{"formula": "Hf3TeSe5", "sg": "P31m", "xc": "rVV10", "hole conductivity effective mass (directional harmonic mean) [m_e]": 0.239, "polycrystalline shear modulus in the Voigt-Reuss-Hill approximation [GPa]": 21.68, "Hill Young's modulus EH [GPa]": 53.38, "C11 [GPa]": 103.3, "C12 [GPa]": 21.83}
{"formula": "InGaAlVAs4", "sg": "Pm", "case": "+1.6% uniaxial strain along [100]", "xc": "r²SCAN0", "mean atomic volume [A^3/atom]": 24.3}
{"formula": "tin dioxide", "sg": "P4_2/nmc", "xc": "LC-ωPBE", "computed E_gap [eV]": 8.54, "observed": "SnO2 (tetragonal, P42/mnm): band gap 3.6 eV"}
{"formula": "In3Al4P4As3", "sg": "R3m", "xc": "HSE12", "mean atomic volume [A^3/atom]": 23.6}